Calculated properties

In3SSbSe in Cmcm was studied in DFT-PBEsol, where its energy of formation equals -0.32 eV/atom.
Within WC, TaTiW6 in P4/mmm (remark: doubtful: it includes the strain energy of another functional's geometry) is found to have an energy of formation of -0.09 eV/atom.
Within AM05, CdTa2O6 in C2/m (remark: doubtful: it includes the strain energy of another functional's geometry) is found to have an energy of formation of -2.41 eV/atom.
Ba2PbSe6Si in C2 was studied in PET-MAD-S 1.6 (machine-learned potential), where its energy of formation equals -1.16 eV/atom.
TiWNiAl in F-43m was studied in optPBE-vdW, where its energy of formation equals -0.07 eV/atom.
Al5Co4Pt in P4/mmm was studied in WC (remark: doubtful: it includes the strain energy of another functional's geometry), where its energy of formation equals -0.68 eV/atom.
CdF6ScTl in P312 was studied in DFT (r2SCAN), where its energy of formation equals -3.12 eV/atom.
Within PET-OMAD-S (machine-learned potential), BaCa2Sb2 in P-3m1 is found to have an energy of formation of -1.06 eV/atom.
HfSnPt2Se8 in P2/m was studied in DFT (LDA) (remark: doubtful: it includes the strain energy of another functional's geometry), where its energy of formation equals -0.56 eV/atom.
Within DFT (LDA), Ge2SSe3 in P-3m1 is found to have an energy of formation of -0.19 eV/atom.
AgGaGeS3Se in P1 was studied in PET-OMat-S+D3(BJ) (machine-learned potential), where its energy of formation equals -0.47 eV/atom.
Within r2SCAN+D3(BJ), Ca2Cu2NAs in P-6m2 is found to have an energy of formation of -0.50 eV/atom.
Within optB88-vdW, AsAuSr2 in Fm-3m is found to have an energy of formation of -1.10 eV/atom.
Within optB88-vdW, TaTiSiC3 in P3m1 is found to have an energy of formation of -0.12 eV/atom.
Be4S3O in P-43m was studied in DFT-PBEsol, where its energy of formation equals -1.36 eV/atom.
Within vdW-DF-cx, Cd3S2Te2Zn in Pmm2 is found to have an energy of formation of -0.49 eV/atom.
Within DFT-PBEsol, CdMgP4Pb2 in I-4 is found to have an energy of formation of 0.02 eV/atom.
Within vdW-DF-cx, VNb2C2 in R-3m is found to have an energy of formation of -0.56 eV/atom.
Cs2Li2SSe in P4mm was studied in DFT (r2SCAN), where its energy of formation equals -1.39 eV/atom.
Within hybrid DFT (HSE06), C4MoSi2Ti in P3m1 is found to have an energy of formation of 0.11 eV/atom.
Within hybrid DFT (HSE06), Ti6Se5O in P-62m is found to have an energy of formation of -1.32 eV/atom.
S3TaTeZr in P3m1 was studied in rVV10, where its energy of formation equals -1.09 eV/atom.
Within DFT (r2SCAN), PRuY2 in Amm2 is found to have an energy of formation of -1.01 eV/atom.
Ni2V in Cmcm was studied in DFT-PBEsol, where its energy of formation equals -0.25 eV/atom.